Relaxed structures from a DFT study of these cases:
- cleavage on the (0001) plane of Cd (P63/mmc)
- the (0001) surface of Cd (P63/mmc); cut between atomic planes 2.90 Å apart

They can include metastable forms, forms that only their symmetry keeps from distorting, and reference structures, such as a clean host or a free molecule. Many lattices were held, and may come from another functional. Learned potentials proposed many of the starting structures, and made any amorphous part.

The crystal (Cd), relaxed in r2SCAN with the lattice free:
{"group": "P6_3/mmc", "cell": {"a": 2.96, "c": 5.804}, "sites": [["Cd", "2c", "1/3", "2/3", 0.25]]}

A slab (6 Cd atoms), relaxed in r2SCAN with the first 2 atoms held:
6
Lattice="2.9596 0 0 1.4798 2.5631 0 0 0 27" pbc="T T F"
Cd 2.96 1.709 12.054
Cd 1.48 0.854 14.956
Cd 2.959 1.726 6.297
Cd 1.464 0.869 9.162
Cd 2.955 1.703 17.849
Cd 1.488 0.847 20.715

The crystal (Cd), relaxed in PBEsol with the lattice free:
{"group": "P6_3/mmc", "cell": {"a": 2.955, "c": 5.538}, "sites": [["Cd", "2c", "1/3", "2/3", 0.25]]}

The crystal (Cd), relaxed in RPBE with the lattice free:
{"group": "P6_3/mmc", "cell": {"a": 3.082, "c": 5.919}, "sites": [["Cd", "2c", "1/3", "2/3", 0.25]]}
